Simulation summary

Calculations on Ca8Nb8O24N in Pm (no spin) with DFT (r2SCAN) yield a formation energy per atom of -2.99 eV per atom.
With DFT (r2SCAN), we obtain for TiFeP in P-62m a formation energy per atom of -1.00 eV per atom.
Calculations on Th2Se5 in Pbcn with DFT (r2SCAN) yield a formation energy per atom of -1.78 eV per atom.
Calculations on TaW4Mo4 in I4/mmm with DFT (r2SCAN) yield a formation energy per atom of -0.07 eV per atom.
Calculations on Ta2W3Mo2 in R-3m with DFT (r2SCAN) yield a formation energy per atom of -0.13 eV per atom.
With DFT (r2SCAN), we obtain for TiNi in Cmmm (nonmagnetic calculation) a formation energy per atom of -0.35 eV per atom. Experimentally, TiNi (phase not stated) has a formation enthalpy of -66.53 kJ/mol, or -0.3448 eV/atom (298 K).
With r2SCAN+rVV10, we obtain for InSe2 in C2/m a formation energy per atom of -0.51 eV per atom.
Calculations on Sr2InTaO6 in I4/m with DFT (r2SCAN) yield a formation energy per atom of -2.97 eV per atom.
Calculations on Mg2ZrSn in P4/mmm with DFT (r2SCAN) yield a formation energy per atom of -0.32 eV per atom.
With r2SCAN+U, we obtain for cupromolybdite (Cu3Mo2O9) a formation energy per atom of -1.44 eV per atom.
Calculations on Ti5Sn2N3 in R-3m with DFT (r2SCAN) yield a formation energy per atom of -1.30 eV per atom.
Calculations on LiSn4Se5 in I4/m with DFT (r2SCAN) yield a formation energy per atom of -0.57 eV per atom.
With DFT (r2SCAN), we obtain for HgZn3Te4 in Pmn21 a formation energy per atom of -0.47 eV per atom.
With r2SCAN+rVV10, we obtain for CaAl2S4 in P-3m1 a formation energy per atom of -1.53 eV per atom.
Calculations on Bi4O4Se3 in Amm2 with DFT (r2SCAN) yield a formation energy per atom of -0.90 eV per atom.
Calculations on antiperovskite Sr3SnO in Pm-3m with r2SCAN+rVV10 yield a formation energy per atom of -1.74 eV per atom.
Calculations on Ca32HfTi7N32 in P1 with r2SCANh yield a formation energy per atom of -1.35 eV per atom.
With r2SCAN+rVV10, we obtain for In3Se4 in R-3m a formation energy per atom of -0.66 eV per atom.
With DFT (r2SCAN), we obtain for ruarsite (RuAsS) in P21/c a formation energy per atom of -0.60 eV per atom.
With DFT (r2SCAN), we obtain for Y2Zr2N3 in R-3m a formation energy per atom of -1.61 eV per atom.
With DFT (r2SCAN), we obtain for MgAgZn in Cmcm a formation energy per atom of -0.12 eV per atom.
Calculations on GaTi2F9 in P-3m1 with DFT (r2SCAN) yield a formation energy per atom of -3.38 eV per atom.
Calculations on CdZn4Se5 in I-4 with r2SCAN+rVV10 yield a formation energy per atom of -0.80 eV per atom.
Calculations on Zr2GeAsTe2 in P-4m2 with optB86b-vdW yield a formation energy per atom of -0.87 eV per atom.